DFT results

transition-state theory on ωB97M-V//r²SCAN+rVV10 (no better than guessing on published processes) gives the initial uptake of MoOF4 with no inhibitor on WO3 (amorphous, OH: 4.1 nm⁻², W native oxide model) vs SiO2 (amorphous, OH: 4.1 nm⁻²) (precursor partial pressure 10 Pa) (remark: r2SCAN+rVV10 missed its lab check on sticking probabilities; first steps on ideal surfaces, not a film's selectivity; one patch of a glass that a learned potential made; the slab has a lower form; this approach missed its lab check on selectivity; uptake on oxidised W may be too high) a log10 of the uptake rate on oxidised W over that on SiO2 (250 °C) of 0.2, a log10 of the uptake rate on oxidised W over that on SiO2 (400 °C) of 0.6 and a log10 of the uptake rate on oxidised W over that on SiO2 (550 °C) of 0.7. DFT-HSE06 gives Zn-Sn co-doped wurtzite GaN with 8.33% Zn and 8.33% Sn on the cation sites (zero pressure, one Ga40Zn4Sn4N48 SQS, single-domain state) (remark: the same calculation in r2SCAN+rVV10 missed its lab check) a piezoelectric constant d33 of 3.3 pm/V, a piezoelectric constant d31 of -1.6 pm/V, a piezoelectric constant d15 of -3.4 pm/V and a piezoelectric constant d33,f of a clamped film (along c) of 2.42 pm/V. DD-PBE0 on HSE06 geometries gives the F–vacancy complex (FO–VN) in sinoite (N2OSi2) (charge +1, spin 1/2, about C1 symmetry, nucleus: Si with 1 O at 1.60 Å and 2 N at 1.70 to 1.73 Å, 3.2 Å from the atom with the most spin) (remark: this charge is never the stable one; the isotropic part lacks core polarization) an isotropic ²⁹Si hyperfine coupling a of -356 MHz and an axial ²⁹Si hyperfine coupling b (A∥ = a + 2b) of -29.1 MHz. r²SCAN+rVV10 gives the etch step (*Ge)(*GeH)(*Si)Si(OH) + HCl(g) → (*Ge)(*GeH)SiCl(OH) + *SiH (HCl breaking the Si-Si back bond) on slab of Si0.5Ge0.5(100) with OH and H bonded to the Si and Ge atoms of each dimer, respectively, on alternating sides of the row (Si site with initial bond lengths Si–O 1.66 Å, Si–Si 2.36 Å, Si–Ge 2.40 and 2.47 Å, cleavage of the 2.36 Å bond, 1.22 nm² surface cell) (remark: one random arrangement of the alloy) a length of the new Si-Cl bond in the product of 2.07 Å and a length of the new Si-H bond in the product of 1.49 Å. ωB97M-V//PBE0-D3(BJ) in PySCF predicts that the gas-phase reaction CH3CHCHN(CH3)CH3 → CH3CHCHNCH3 + CH3 has a reaction enthalpy at 298 K of 276.7 kJ/mol. r²SCAN with HSE06 band edges predicts that a substitutional Cr impurity at the Ga site (CrGa) in ordered Ga0.125Al0.875N (space group Cm) (alloy with ordered site occupancies) (remark: less sure for a partly filled d or f shell; a charge may not be stable; the host's gap may be too narrow; this method missed its lab check) has a transition level above valence band (-1/-2) of 5.05 eV and a transition level below conduction band (-1/-2) of 0.18 eV. PBEsol on r²SCAN geometries gives Al on Si's site in Ti3SiC2 (space group P63/mmc) (remark: not checked against measurements) a solution energy (against bulk Al and bulk Si) of 0.51 eV. HSE06 (relaxed in HSE06) predicts that an interstitial H2 molecule in amorphous In-Ga-Zn oxide (In:Ga:Zn = 4:2:3) (remark: a learned potential made the glass; not checked against measurements) has a standard deviation over sites beside voids of the lowest single-hop barrier (charge 0, from H2 to one H on metal and a hydroxyl) of 0.09 eV and a standard deviation over sites beside voids of the lowest single-hop barrier (charge 0, H2 moves to another place) of 0.71 eV.